First-principles data

MoO₂Br₂ on Si-terminated Mo₃Si(110) with a preadsorbed CH₃ density of 7.4 × 10¹⁴ cm⁻², 1.35 nm² cell by rev-vdW-DF2 (remark: the surface itself rearranges; the layer rearranges into a higher form than its reference, and a lower one may exist; the layer has a lower arrangement that the search missed) -> max. Mo-O bond length (adsorbate) 2.08 Å